DFT results

Sr₂RhAu (#11) was studied in r2SCAN, where its electronic density of states N(E_F) with SO coupling equals 0.29 per eV per atom.

Within r2SCAN, LiIrTl₂H₆ (#164) is found to have an electron band mass of 0.66 m0.

Within GW (G0W0 from r2SCAN), CaMn(SO4)2 (C2/m) is found to have a theoretical minimum vertical gap between the valence and conduction bands of 7.59 eV, a theoretical fundamental gap including spin–orbit effects of 7.44 eV, a QP weight at the VBM of 0.79 and a QP weight at the CBM of 0.86.

Within r2SCAN, TaON (C2/m) is found to have a hole eff. mass (b direction) of 1.3 m0, an effective mass of holes at 2° to the c-axis of 2.4 m0 and a hole mass 2° off the bc-plane normal of 10 m0.

Within r2SCAN, La2Au4Zn5 (Fmmm) is found to have a DOS at E_F of 0.40 per eV per atom.

HfTiPd₂Cu₂In₂ (#115) was studied in r2SCAN, where its electronic density of states N(E_F) with SO coupling equals 0.42 per eV per atom.

Within r2SCAN, Sc4InGeN2 (P-6m2) is found to have a DOS at E_F of 0.42 per eV per atom.

Within r2SCAN, CaPtAu2 (P4/mmm) is found to have a ħω_p of 4.94 eV, an RMS Fermi velocity of 10.0 ×10⁵ m/s, a ρλ of 21.2 ×10⁻¹⁶ Ω m², a ħω_p,min of 4.28 eV, a largest intraband plasma frequency of 5.23 eV and an electrical resistivity times electron mean free path (ρ·λ) for transport along the best axis of 18.9 ×10⁻¹⁶ Ω m².

HfZr₂FeCu₂Al₃ (#38) was studied in r2SCAN, where its Zr-site μ_spin magnitude (incl. SOC) equals 0.16 Bohr magnetons and its Fe-site μ_spin magnitude (incl. SOC) equals 1.69 Bohr magnetons.

Sc₄Co₃Ir (#47) was studied in r2SCAN, where its bulk modulus B_0 equals 116 GPa.

C₁₆H₁₄CuIN₂S₃ (#2) was studied in HSE06, where its theoretical minimum vertical gap between the valence and conduction bands equals 3.06 eV, its theoretical fundamental gap including spin–orbit effects equals 2.93 eV and its theoretical minimum direct band gap with spin-orbit coupling equals 3.00 eV.

Ti₂CuZn (#123) was studied in r2SCAN, where its mean atomic volume equals 14.8 Å3/atom.